According to LAK ΔSCF on r2SCAN geometries, a Ru atom (bonded to 1 O at 1.93 Å and 9 Ru at 2.55 to 2.77 Å; bonded to the added O; 4.1 Å into the electrode from the electrode's other outer plane) at interstitial O (3.5 Å into the electrode from the electrode's outer plane) in a stack of Ru(0001)–amorphous SiO$_2$–Ru(0001) junction with O added at an areal density of 1.1 nm⁻² (remark: atoms' shifts narrowly missed their lab check; one small model of the interface) has a Fermi-referenced Ru 3d binding energy of the solid minus the vacuum-referenced value for RuO$_4$ gas of -15.02 eV and an E$_B$(Ru 3d) − mean E$_B$(Ru 3d, defect-free electrode interior) of 0.20 eV.